{"formula": "single adatom of Sn at a step of type A (square microfacet) on Zn(0001)", "xc": "r2SCAN+rVV10", "distance to the nearest Zn atom at the step's foot [Å]": 2.76, "q_Bader at the step foot [e]": 0.08, "absolute Hirshfeld spin magnetic moment at the base of the step [μ_B]": 0.00}